## sodium indium telluride NaInTe2 [#122], start: r²SCAN
G0W0 from r2SCAN results
smallest direct energy gap from single-shot GW with r²SCAN orbitals and eigenvalues: 2.57 eV
lowest direct bandgap relative to the fundamental bandgap (one-shot GW from r2SCAN): 0.00 eV

## Ba2Ru3Zn14 intermetallic [#166]
r²SCAN results
volume per atom: 17.4 Å3/atom

## NbGaAl6 intermetallic [#123]
r²SCAN results
density: 4.21 g cm⁻³
energy above the lowest-energy combination of other phases: 134 meV atom⁻¹
cohesive energy: 3.96 eV/atom
density of states at the Fermi energy: 0.45 per eV per atom

## antimony selenobromide [#62]
HSE results
theoretical band gap: 1.92 eV
experiment: band gap 1.84 eV (SbSI type)

## thallium cobalt platinum oxide TlCoPt3O8 [#166]
r2SCAN+rVV10 results
bulk modulus: 59 GPa

## EuHgGeSe4 [Ama2]
r2SCAN+rVV10 results
ΔH_f: -0.89 eV/atom

## RaBaZr2O6 [P4/mmm]
r²SCAN results
density: 7.06 g cm⁻³
energy above the lowest-energy combination of other phases: 0 meV atom⁻¹
cohesive energy: 6.75 eV/atom

## KVTeO6 [P3]
HSE results
theoretical band gap: 3.21 eV